When a T-phase (P42/nmc) Hf$_{0.5}$Zr$_{0.5}$O$_{2}$ (001) film with 8 layers of metal ions and vacuum on both sides (indices defined for lattice constants 3.6, 3.6, 5.2 Å, hafnium and zirconium occupying alternate planes, double-sided adsorption with 2 H$_{2}$O per side in a 26 Å² cell) is calculated with r²SCAN+rVV10 (remark: not checked against measurements; it may have no barrier to the lower form; sensitive to the arrangement of H; only metastable), the effective coordination number in cation layer 7 (counted from the face with the higher vacuum level) is 6.7 and the effective coordination number in cation layer 8 (counted from the face with the higher vacuum level) is 6.5.